Computed values

Task: estimate the DFT-PBEsol result for orthorhombic Zr2CoIr3In2 [C222] (+1% (010) biaxial strain) (remark: without LO-TO splitting).
Answer: maximum zone-center phonon frequency (no LO-TO splitting) 246 cm^-1

Task: estimate the DFT (r2SCAN) result for orthorhombic HfPdSi [Pnma] (remark: without LO-TO splitting).
Answer: maximum zone-center phonon frequency (no LO-TO splitting) 365 cm^-1

Task: estimate the MACE-MPA-0 (machine-learned potential) result for tetragonal NiAu3 [P4/mmm] (biaxially strained by -4.5% in the (001) plane, cell otherwise fixed) (remark: without LO-TO splitting).
Answer: maximum zone-center phonon frequency (no LO-TO splitting) 238 cm^-1

Task: estimate the DFT (r2SCAN) result for kesterite Ag2ZnGeS4 (remark: without LO-TO splitting).
Answer: maximum zone-center phonon frequency (no LO-TO splitting) 373 cm^-1

Q: What does DFT-PBEsol give for tetragonal In5As2Sb3 [I-4m2] (remark: without LO-TO splitting)?
A: The maximum zone-center phonon frequency (no LO-TO splitting) is 201 cm^-1.

Q: What does rigid-ion Morse (force field) give for trigonal BaZn2MgSi2O8 [P-3] (remark: without LO-TO splitting)?
A: The maximum zone-center phonon frequency (no LO-TO splitting) is 890 cm^-1.

Q: What does optB88-vdW give for tetragonal AuAg2Zn [P4/mmm] (in the AuCu2Zn lattice) (remark: without LO-TO splitting)?
A: The maximum zone-center phonon frequency (no LO-TO splitting) is 272 cm^-1.

Measurements on GeO2 (rutile, P42/mnm) find a highest zone-centre phonon of 870 cm⁻¹ (single crystal, B2g, Raman).
Q: What does DFT (LDA) give for α-cristobalite GeO2 [P41212] (remark: without LO-TO splitting)?
A: The maximum zone-center phonon frequency (no LO-TO splitting) is 874 cm^-1.

Q: What does PET-OMat-S (machine-learned potential) give for Zr2Pd2AlSb [I-42d] (remark: without LO-TO splitting)?
A: The maximum zone-center phonon frequency (no LO-TO splitting) is 285 cm^-1.

Q: What does hybrid DFT (HSE06) give for monoclinic CaGe2O5 (remark: without LO-TO splitting)?
A: The maximum zone-center phonon frequency (no LO-TO splitting) is 887 cm^-1.

Task: estimate the DFT (LDA) result for hexagonal BaCdOSe [P63mc] (remark: without LO-TO splitting).
Answer: maximum zone-center phonon frequency (no LO-TO splitting) 519 cm^-1

Q: What does PET-OMAD-S (machine-learned potential) give for tetragonal Pd2AuZn3 [P4/mmm] (remark: without LO-TO splitting)?
A: The maximum zone-center phonon frequency (no LO-TO splitting) is 204 cm^-1.

Q: What does DFT-PBEsol give for tetragonal Mn3CoSn8 [P422] (remark: doubtful; without LO-TO splitting)?
A: The maximum zone-center phonon frequency (no LO-TO splitting) is 233 cm^-1.

Q: What does DFT-PBEsol give for tetragonal ZrTiAg [P4/nmm] (remark: without LO-TO splitting)?
A: The maximum zone-center phonon frequency (no LO-TO splitting) is 294 cm^-1.

Q: What does DFT (r2SCAN) give for hexagonal MgPb5 [P-62m] (remark: without LO-TO splitting)?
A: The maximum zone-center phonon frequency (no LO-TO splitting) is 112 cm^-1.

Q: What does DFT (r2SCAN) give for LaAgSn [P63mc] (remark: without LO-TO splitting)?
A: The maximum zone-center phonon frequency (no LO-TO splitting) is 153 cm^-1.